{"compound": "orthorhombic CaTi2O4", "space_group": "Cmcm", "method": "rev-vdW-DF2", "density of states within about 0.4 eV of the Fermi energy [states/eV per atom]": 0.428}
{"compound": "SrPd4Si", "space_group": "Pmma", "method": "MS0", "density of states within about 0.4 eV of the Fermi energy [states/eV per atom]": 0.343}
{"compound": "hexagonal Zr12Ir2TeSe3", "space_group": "P-6", "method": "SOGGA", "density of states within about 0.4 eV of the Fermi energy [states/eV per atom]": 0.703}
{"compound": "trigonal LaRhSn", "space_group": "P31m", "method": "HISS", "density of states within about 0.4 eV of the Fermi energy [states/eV per atom]": 0.487}
{"compound": "hexagonal ZnWN2", "space_group": "P63mc", "system": "Si(N) defect (6-fold site), 25% Si-doped", "method": "PBEsol", "density of states within about 0.4 eV of the Fermi energy [states/eV per atom]": 0.339}
{"compound": "BaSi2", "space_group": "C2/m", "system": "Ge substituting for Si (site 2 of 2), 1 in 16", "method": "optPBE-vdW", "remark": "doubtful: the average over energy may be far from the value at the Fermi level itself, and can even change the other way", "density of states within about 0.4 eV of the Fermi energy [states/eV per atom]": 0.403}
{"compound": "MgSc3Ir2", "space_group": "P4/mmm", "system": "Ca substituting for Mg, 1 in 4", "method": "HSEsol", "density of states within about 0.4 eV of the Fermi energy [states/eV per atom]": 0.350}
{"compound": "tetragonal La2Au4GaGe3", "space_group": "P-4m2", "system": "Tl(Ga) defect, 1 out of 4", "method": "HSE06", "density of states within about 0.4 eV of the Fermi energy [states/eV per atom]": 0.298}
{"compound": "triclinic Ba5Mg4In4", "space_group": "P-1", "method": "PBEsol", "density of states within about 0.4 eV of the Fermi energy [states/eV per atom]": 0.818}
{"compound": "trigonal Sr3PdSn3Bi2", "space_group": "P31m", "method": "MS1", "density of states within about 0.4 eV of the Fermi energy [states/eV per atom]": 0.461}
{"compound": "tetragonal ordered Ta0.5Nb0.5C", "space_group": "P4/nmm", "system": "Mo(Nb) defect, 1 out of 8", "method": "HSE06", "density of states within about 0.4 eV of the Fermi energy [states/eV per atom]": 0.274}
{"compound": "BaAu2GaSi", "space_group": "P4/nmm", "system": "neutral Ba vacancy, 30-atom cell", "method": "r2SCAN+D4", "density of states within about 0.4 eV of the Fermi energy [states/eV per atom]": 0.479}
{"compound": "tetragonal MgLaSb2", "space_group": "P4/nmm", "system": "V(Sb)^0 defect (8-fold site), supercell of 64 atoms", "method": "r2SCAN", "density of states within about 0.4 eV of the Fermi energy [states/eV per atom]": 0.466}
{"compound": "trigonal In3B3P5As", "space_group": "P3m1", "method": "LDA", "density of states within about 0.4 eV of the Fermi energy [states/eV per atom]": 0.136}
{"compound": "Ti7Bi", "space_group": "I4/mmm", "system": "neutral Ti-on-Bi antisite, 32-atom cell", "method": "r2SCAN+SOC", "density of states within about 0.4 eV of the Fermi energy [states/eV per atom]": 1.264}
{"compound": "orthorhombic Zr7TaHg8", "space_group": "Fmmm", "system": "close dopant pair", "method": "HSE06", "density of states within about 0.4 eV of the Fermi energy [states/eV per atom]": 0.709}
{"compound": "MgAu14Al", "space_group": "P4/mmm", "system": "neutral Au vacancy (site 3 of 5), 32-atom cell", "method": "r2SCAN", "density of states within about 0.4 eV of the Fermi energy [states/eV per atom]": 0.294}
{"compound": "cubic HfFePtAl", "space_group": "F-43m", "method": "r2SCAN", "density of states within about 0.4 eV of the Fermi energy [states/eV per atom]": 0.534, "degree of spin polarisation around E_F [%]": 9.81, "largest on-site spin moment [μ_B]": 1.381}
{"compound": "tetragonal TiIrCo2", "space_group": "P4/mmm", "system": "Zr(Ti) defect, 1 out of 8", "method": "MVS", "density of states within about 0.4 eV of the Fermi energy [states/eV per atom]": 1.187}
{"compound": "Sc2NiAl8", "space_group": "P4/mmm", "system": "Lu substituting for Sc, 1 in 8", "method": "r2SCAN+SOC", "density of states within about 0.4 eV of the Fermi energy [states/eV per atom]": 0.301}
{"compound": "CaPtPdGa2", "space_group": "P4/nmm", "system": "neutral Ga-on-Pd antisite, 30-atom cell", "method": "HISS", "density of states within about 0.4 eV of the Fermi energy [states/eV per atom]": 0.377}
{"compound": "Nb2CSe2", "space_group": "P-3m1", "system": "neutral C interstitial, 35-atom cell", "method": "r2SCAN+SOC", "density of states within about 0.4 eV of the Fermi energy [states/eV per atom]": 0.264}
{"compound": "tetragonal Ta4Ru5Zn", "space_group": "P4/mmm", "system": "V(Zn)^0 defect, supercell of 40 atoms", "method": "r2SCAN", "density of states within about 0.4 eV of the Fermi energy [states/eV per atom]": 0.775}
{"compound": "monoclinic Fe13Si2", "space_group": "C2/m", "method": "HSEsol", "density of states within about 0.4 eV of the Fermi energy [states/eV per atom]": 0.327, "degree of spin polarisation around E_F [%]": -26.35, "largest on-site spin moment [μ_B]": 2.909}
{"compound": "orthorhombic Ag2SiO3 (silver metasilicate)", "space_group": "Pmmn", "method": "PBEsol", "density of states within about 0.4 eV of the Fermi energy [states/eV per atom]": 0.181, "arithmetic mean of the Voigt and Reuss shear moduli [GPa]": 30.23, "Hill-averaged Young's modulus [GPa]": 83.45, "largest normal-mode wavenumber at the simulation cell's Brillouin-zone center [cm^-1]": 1047, "Poisson's ratio ν_H in the Hill approximation": 0.380, "aggregate compressional wave velocity V_P [km s⁻¹]": 4.938}
{"compound": "orthorhombic Zr3TaSi2", "space_group": "Fmm2", "method": "TM", "density of states within about 0.4 eV of the Fermi energy [states/eV per atom]": 0.463}
{"compound": "orthorhombic YRhPt", "space_group": "Imma", "method": "r2SCAN+SOC", "density of states within about 0.4 eV of the Fermi energy [states/eV per atom]": 0.698}
{"compound": "tetragonal Ta3Mo5", "space_group": "P4/mmm", "system": "Ta(Mo)^0 defect (next to 8 Mo), supercell of 32 atoms", "method": "r2SCAN+SOC", "density of states within about 0.4 eV of the Fermi energy [states/eV per atom]": 0.573}
{"compound": "monoclinic YAgAl2", "space_group": "C2/m", "system": "V(Y)^0 defect (16-fold site), supercell of 36 atoms", "method": "N12", "density of states within about 0.4 eV of the Fermi energy [states/eV per atom]": 0.491}
{"compound": "InGaSn2", "space_group": "P4/mmm", "system": "Cd substituting for Ga, 1 in 8", "method": "MS1", "remark": "doubtful: the cells may differ in a second way, such as a distortion that only some of them made, so their differences needn't come from the stated change", "density of states within about 0.4 eV of the Fermi energy [states/eV per atom]": 0.454}
{"compound": "Zr2VFe3", "space_group": "R-3m", "method": "LDA", "density of states within about 0.4 eV of the Fermi energy [states/eV per atom]": 1.200, "degree of spin polarisation around E_F [%]": -10.44, "largest on-site spin moment [μ_B]": 1.315}
{"compound": "monoclinic Ge3SiC", "space_group": "Cm", "system": "P(C) defect (next to 3 Ge and 1 Si), 1 out of 6", "method": "r2SCAN", "density of states within about 0.4 eV of the Fermi energy [states/eV per atom]": 0.109}